Calculated properties

chalcopyrite MgSnAs2 by DFT-PBEsol => formation energy -0.27 eV/atom
cubic CsPbF3 in Pm-3m, at 2 GPa by HSE06@PBE => calculated band gap 3.73 eV
WSnSi in Cmcm by MACE-MPA-0 (machine-learned potential) => lowest optical phonon at the zone centre (negative if imaginary) 95.69 cm⁻¹
SnPtSe4, isolated sheet, -1% biaxial strain in its plane by DFT-PBEsol => electron affinity 4.62 eV
Ba2InReO6 in Fm-3m by DFT-PBE => volume 14.4 Å³/atom
HfGeO4 in P-421m, +2.4% biaxial strain in the (001) plane, other dimensions held by revTPSS => mean electron effective mass 0.35 m_e
PbMg3S4 in R3m, at 4 GPa by DFT-PBE => volume 24.0 Å³/atom
ordered Ru2Si0.5Ge0.5 in P-6m2 by DFT-PBEsol => net magnetic moment 0.20 μB/atom
Ga2Al2PAs3 in P-4m2 by DFT-PBEsol (remark: doubtful) => mean electron effective mass 0.14 m_e
Ag2ClBr in Amm2 by DFT-PBEsol => formation energy -0.37 eV/atom
CaOsO3 in I4/mcm by PET-MAD-S 1.6 (machine-learned potential) => volume 11.6 Å³/atom
ordered Ga0.5Al0.5Sb in P3m1 by r2SCAN+D4 => bulk modulus 56 GPa
grattarolaite (Fe3PO7) in R3m, +2.4% biaxial strain in the (0001) plane by DFT-PBE (remark: not the ground state; doubtful) => mean electron effective mass 2.85 m_e
GeCSi2O8 in P3, at 5 GPa by DFT-r2SCAN => mean electron effective mass 0.72 m_e
Ag2MnGe2O6 in Fdd2 by PBE+U => largest spin moment on one atom 4.580 μB
TaMoCo2 in Cmmm, +3.6% shear strain between [001] and [100] by PET-OMat-S (machine-learned potential) => lowest optical phonon at the zone centre (negative if imaginary) 64.49 cm⁻¹
SrCeO3 in P3m1, -3% biaxial strain in the (0001) plane by PBEsol+U (remark: doubtful) => hole mass (harmonic mean over directions) 3.053 m_e
ScBi2GaO6 in R3, -1% uniaxial strain along [0001] by B3LYP => calculated smallest direct gap 4.781 eV
A15 Ta3Au in Pm-3n, +1.5% biaxial strain in the (110) plane by WC => calculated band gap 0.00 eV; vs expt.: unstrained Ta3Au (A15, Pm-3n): band gap = 0 eV (a metal, no gap)
ordered WSe1.5S0.5, isolated sheet, +1% biaxial strain in its plane by HSE06@PBE => calculated band gap 1.95 eV
NaRh3Mn2O8 in R3m by PBE+U => largest spin moment on one atom 4.560 μB
β-SnS in Cmcm, -1.5% biaxial strain in the (100) plane, other dimensions held by DFT-PBEsol => mean distance to the nearest neighbour 2.588 Å, shortest distance from Sn to its first shell of neighbours 2.588 Å, longest distance from Sn to its first shell of neighbours 2.844 Å
Ga5AlN5P in Cm, -0.5% uniaxial strain along [010] by DFT (LDA) => calculated band gap 0.00 eV
CsPbCl2Br perovskite in P4/mmm, -3% uniaxial strain along [100] by DFT-PBEsol => lowest optical phonon at the zone centre (negative if imaginary) -57.79 cm⁻¹